DFT results

formula  system  method  remark  result
disordered RuO2 layer on Ru(0001), with 3.8 OH per nm² (a model of ruthenium's native oxide)  reaction O-H* + Hf(NMe2)4 → O-Hf(NMe2)3* + HNMe2 (Hf(NMe2)4 = tetrakis(dimethylamido)hafnium) at a full inhibitor layer of aniline (bound by aniline + OH* → C6H6N* + H2O; 3.8 per nm²), less one molecule per cell,, cell footprint 1.57 nm²  rev-vdW-DF2//r2SCAN+rVV10  not checked against measurements; its electronic state is in doubt; one patch of a glass that a learned potential made  reaction energy from the separated reactants to the adsorbed products -1.09 eV; overall reaction energy, separated reactants to separated products -0.84 eV
bare Mo(110)  reaction MoCl5 → MoCl4* + Cl* at a full inhibitor layer of isopropanol (bound by iPrOH → C3H7O* + ½ H2; 3.9 per nm²), less one molecule per cell,, 1.54 nm² cell  rev-vdW-DF2//r2SCAN+rVV10  not checked against measurements; other bonds change too; the inhibitors move aside, over an unknown barrier  reaction energy from the separated reactants to the adsorbed products -6.17 eV
PH3* → PH2* + H* on Rh(111)  -  r2SCAN+rVV10//rev-vdW-DF2  not checked against measurements; the slab's lower magnetic state isn't used  reaction energy with each species adsorbed separately -0.96 eV
amorphous TiO2 with 4.1 OH per nm²  reaction [C4H9S]* + MoCl5 → Cl* + [C4H9S]MoCl4 at a full inhibitor layer of butanethiol (bound by BuSH + OH* → C4H9S* + H2O; 2.7 per nm²), less one molecule per cell,, 1.46 nm² cell  optB88-vdW//r2SCAN+rVV10  not checked against measurements; one patch of a glass that a learned potential made; the separated products may be too high  overall reaction energy, separated reactants to separated products -0.50 eV
dissociation of adsorbed CH3NH2 into adsorbed CH3 and NH2 on the Al-terminated Al3Ta(110) surface  -  optB88-vdW//rev-vdW-DF2  not checked against measurements  reaction energy with each species adsorbed separately -0.92 eV
Cu2O(100) with 5.6 bridging OH per nm² (a model of copper's native oxide)  reaction C5H7O2* + H2O → Hacac + OH* at a full inhibitor layer of acetylacetone (enol) (bound by Hacac + OH* → C5H7O2* + H2O; 2.8 per nm²), 1.43 nm² cell  HSE06-D3(BJ)//r2SCAN+rVV10  r2SCAN+rVV10 missed its lab check on layers' densities and losses  reaction energy from the separated reactants to the adsorbed products -0.34 eV; overall reaction energy, separated reactants to separated products 0.42 eV; desorption energy E_des of the gas-phase product 0.75 eV
2×1-reconstructed Si(100) with both atoms of each dimer terminated by one Cl apiece  reaction PH2(tBu) → PH(tBu)* + H* (opening one of the surface's Si-Si bonds; PH2(tBu) = (tert-butyl)phosphine), cell footprint 1.18 nm²  HSE06-D3(BJ)//r2SCAN+rVV10  not checked against measurements  reaction energy from the separated reactants to the adsorbed products 0.23 eV
clean TiN(100)  reaction SiMe3(NHSiMe3) → hmds* + H* (by N-H scission, with the H going to the surface's N; SiMe3(NHSiMe3) = hexamethyldisilazane), cell footprint 1.16 nm²  RPBE//r2SCAN+rVV10  not checked against measurements  reaction energy from the separated reactants to the adsorbed products 2.01 eV
dissociation of CH3CCH* into CH3CC* and H* on Si-terminated hexagonal MoSi2(10-11)  -  rev-vdW-DF2  not checked against measurements  reaction energy with each species adsorbed separately 0.22 eV
bare Ru(0001) slab  reaction phenol → C6H5O* + H* (by C-H scission), cell footprint 1.01 nm²  optB88-vdW//r2SCAN+rVV10  not checked against measurements  reaction energy from the separated reactants to the adsorbed products -1.87 eV
native oxide of molybdenum, modeled as amorphous MoO3 with 4.1 OH per nm²  reaction O-H* + HfCl4 → O-HfCl3* + HCl at a full inhibitor layer of aniline (bound by aniline + OH* → C6H6N* + H2O; 2.7 per nm²), less one molecule per cell,, cell footprint 1.46 nm²  rev-vdW-DF2//r2SCAN+rVV10  not checked against measurements; a structure isn't fully relaxed; one patch of a glass that a learned potential made  overall reaction energy, separated reactants to separated products -0.54 eV
splitting of chemisorbed SiBr3CH3 into adsorbed SiBr2CH3 and a bromine adatom on Si-terminated C54-type TiSi2(111)  -  rev-vdW-DF2  not checked against measurements  reaction energy with each species adsorbed separately -0.76 eV
elementary step AlH2I* → AlHI* + H* on the Al-terminated (110) surface of γ-TiAl  -  RPBE//rev-vdW-DF2  this method puts whole depositions too far uphill; a bond is so stretched that an adsorbate may be little more than its pieces  reaction energy with each species adsorbed separately -0.30 eV
CH2C(O)CH2O* + O* → CH2C(O)CHO* + OH* on Cu(111)  -  optB88-vdW//rev-vdW-DF2  not checked against measurements  reaction energy with each species adsorbed separately -0.19 eV
clean GaN(0001) with N adatoms, strained by +3.0% in its plane  reaction 2 N (adatoms) → N2(g) (desorption of a group V dimer) at two adatoms in neighbouring hollows (bare N and bare N), not counting the cost of moving one adatom there from the 2×2 pattern, 1.11 nm² cell  HSE06-D3(BJ)//r2SCAN+rVV10  not checked against measurements; the surface rearranged as it relaxed  energy of reaction to the separated products 0.00 eV
clean (0001) surface of the α polymorph of Al2O3  reaction HfCl3* → HfCl2* + Cl* (further dissociation; following HfCl4 → HfCl3* + Cl*; the grafted Hf is bonded to three O of the surface), cell cross-section 1.37 nm² parallel to the surface  RPBE//r2SCAN+rVV10  not checked against measurements; the initial surface has a lower form  ΔE_rxn 0.51 eV; reaction energy for forming the product at the most favorable site found -1.16 eV
amorphous Si3N4 with 4.3 NH2 and 4.3 NH per nm²  reaction C2F3O2* + H* → CF3COOH at a full inhibitor layer of CF3COOH (bound by CF3COOH + NH2* → C2O2F3* + NH3; 3.4 per nm²), 1.16 nm² cell  HSE06-D3(BJ)//r2SCAN+rVV10  r2SCAN+rVV10 missed its lab check on layers' densities and losses; its edge-sharing tetrahedra may be unusually reactive; one patch of a glass that a learned potential made; the slab has a lower form  ΔE_rxn (separated products) 3.76 eV
model SiOCH: methylated a-SiO2, 2.8 Si-CH3 nm⁻², 1.4 OH nm⁻²  reaction O-H* + SiH2I2 → O-SiH2I* + HI, cell footprint 1.45 nm²  rev-vdW-DF2//r2SCAN+rVV10  not checked against measurements; one patch of a glass that a learned potential made; the slab may have a lower form  reaction energy from the separated reactants to the adsorbed products -0.65 eV; overall reaction energy, separated reactants to separated products -0.48 eV; desorption energy E_des of the gas-phase product 0.16 eV
CH3C(CH)OH* → CH3C(CH)O* + H* on Al/Rh-terminated RhAl(110)  -  r2SCAN+rVV10//rev-vdW-DF2  not checked against measurements  reaction energy with each species adsorbed separately -0.75 eV
the reaction SiClI* → SiI* + Cl* on Si-terminated TiSi(210) (axes b < c < a)  -  RPBE//rev-vdW-DF2  not checked against measurements  reaction energy with each species adsorbed separately -0.01 eV
a-InGaZnO4 (6.9 OH/nm²)  reaction O-H* + Hf(NMe2)4 → O-Hf(NMe2)3* + HNMe2 (Hf(NMe2)4 = tetrakis(dimethylamido)hafnium) at a full inhibitor layer of aniline (bound by aniline + OH* → C6H6N* + H2O; 4.3 per nm²), cell footprint 1.16 nm²  HSE06-D3(BJ)//r2SCAN+rVV10  not checked against measurements; its electronic state is in doubt; may be too low, as electrons probably enter the slab's coarsely sampled conduction band; one patch of a glass that a learned potential made; the slab has a lower form  reaction energy from the separated reactants to the adsorbed products 2.50 eV; overall reaction energy, separated reactants to separated products 1.60 eV
reaction C6H6* → cyclo[CCHCHCHCHCH]* + H* on Mo/N-terminated β-Mo2N(001)  -  r2SCAN+rVV10//rev-vdW-DF2  not checked against measurements  reaction energy with each species adsorbed separately 0.57 eV
a-HfO2 (6.7 OH/nm²)  reaction [C2H2N3]* + Hf(NMe2)4 → NMe2* + [C2H2N3]Hf(NMe2)3* (Hf(NMe2)4 = tetrakis(dimethylamido)hafnium) at a full inhibitor layer of 1,2,4-triazole (bound by triazole + OH* → C2H2N3* + H2O; 4.2 per nm²), less one molecule per cell,, cell footprint 1.19 nm²  ωB97M-V//r2SCAN+rVV10  not checked against measurements; one patch of a glass that a learned potential made  reaction energy from the separated reactants to the adsorbed products -1.09 eV
amorphous SiOₓ with x = 1.5 (modelled as Si44O66)  reaction Si-Si + NH3 → Si-NH2 + H-Si of one molecule with one Si-Si bond, at one 2.34 Å bond picked as typical, with the attacked Si bonded to 2 O and 2 Si, and the leaving Si to 4 Si at angles of 96°, 97° and 104° to the bond  rev-vdW-DF2 on r2SCAN+rVV10 geometries  the same calculation in r2SCAN+rVV10 missed its lab check on reaction energies; the glass is a bond-switching model  ΔE_rxn (vs. free molecule + empty glass, negative = favourable) 0.67 eV